Within LAK with a full core hole on r2SCAN geometries, an O atom (neighbours Ga at 1.84 Å (which has 4 O), In at 2.09 Å (5 O), Ga at 2.19 Å (5 O)) in amorphous In-Ga oxide (In:Ga = 1:1) (defect-free, quenched sample 8, 1 eV broadening, energy scale calibrated to ZnO's measured peak) (remark: such values missed their lab check; a learned potential made the glass) is found to have a position of the 5th of 5 absorption peaks at the O K edge of 546.8 eV. wurtzite GaN with Li on 8.33% of the cation sites and Zr on 16.7% of the cation sites (stress-free, one quasi-random Ga36Zr8Li4N48 cell) was studied in GGA-PBEsol (remark: not checked against measurements), where its basal-plane static dielectric constant at fixed strain equals 11.66 and its κ_33 (static, fixed strain) equals 14.31. Within ωB97M-V//ωB97X-D3(BJ), the gas-phase metathesis ScBr3 + Al(N(CH3)2)3 → Sc(N(CH3)2)Br2 + Al(N(CH3)2)2Br (remark: not checked against measurements) is found to have a 298 K reaction enthalpy of -4.4 kJ/mol, a ΔG_r at 1 bar and 100 °C of -13.6 kJ/mol, a ΔG_r at 1 bar and 200 °C of -16.0 kJ/mol, a ΔG_r at 1 bar and 300 °C of -18.3 kJ/mol and a ΔG_r at 1 bar and 400 °C of -20.6 kJ/mol. An O atom (bonded to 3 Ga; 2.95 Å from the defect) at an O vacancy holding two H (charge 0; as two H on metals; the missing O was bonded to 2 In and 2 Ga; nearest metals Ga at 2.0 Å, Ga at 2.0 Å, In at 2.6 Å, In at 2.6 Å and Ga at 3.5 Å) in indium gallium oxide (amorphous, 2 In per 1 Ga) was studied in HSE06 on r2SCAN geometries (remark: such values missed their lab check; a learned potential made the glass), where its electric quadrupole coupling constant C_Q of the O-17 nucleus equals 7.35 MHz. Si2Cl6 on the Ni-terminated (100) surface of δ-Ni2Si (axes b < a < c) bearing 1.9 CH2CHCH2 species per nm² (simulation cell of 1.05 nm² in the surface plane) was studied in optB88-vdW//rev-vdW-DF2 (remark: the same calculation in rev-vdW-DF2 missed its lab check on clean surfaces), where its adsorbate binding energy (negative = attractive) equals -1.17 eV and its shift in adsorption energy vs. the clean surface (positive if weaker) equals 0.02 eV. Within harmonic transition-state theory on r2SCAN+rVV10//rev-vdW-DF2, the reaction Si3H8* → SiH3SiHSiH3* + H* on Si-terminated C54-TiSi2(111) precovered with 4.4 CH3CH(CH3)O per nm² (1.36 nm² cell) (remark: the same calculation in rev-vdW-DF2 missed its lab check on clean surfaces' barriers; the surface itself rearranges; the layer rearranges into a lower form than its reference; an adsorbed state may be short-lived; it may split as it lands; the layer has a lower arrangement that the search missed; counts from the reactant's rearranged layer; the top may be too high, as its layer is in a higher form than the reactant's; the search may have missed a lower arrangement of the layer) is found to have a log10 of the forward rate constant in s⁻¹ at 200 °C of -9.3, a log10 of the forward rate constant in s⁻¹ at 300 °C of -6.0 and a log10 of the forward rate constant in s⁻¹ at 400 °C of -3.7. A F interstitial defect complexed with P substituting for N in GaN (N↑ − N↓ equivalent to 1 μB at q = 0 and 0 μB at q = -1) was studied in r²SCAN (remark: one charge is never the lowest (negative U)), where its ΔQ in the one-dimensional configuration coordinate diagram (0/-1) equals 1.95 amu^½ Å and its ΔR_max between charge states 0 and -1 equals 0.19 Å. a normal As–As bond in the vicinity of the GaAs(001)/Al2O3 interface (GaAs with As termination) (1.5 Å into the GaAs from interface 2, the lower As-terminated (001) face of GaAs against Al2O3, at a site bonded to 1 Al + 1 As + 2 Ga) was studied in r²SCAN (remark: one site in one model; shallow levels aren't counted; a lower state of another sort isn't counted), where its charge state stable throughout the band gap of GaAs equals 0.00 e.